rock-salt germanium carbide (Fm-3m) was studied in TPSS, where its density of states within about 0.2 eV of the Fermi level equals 0.392 states/eV per atom and its mean Fermi velocity equals 6.976 10⁵ m/s.
Pd5CuSn2 (Pmm2) was studied in r2SCAN+rVV10, where its density of states within about 0.2 eV of the Fermi level equals 0.378 states/eV per atom.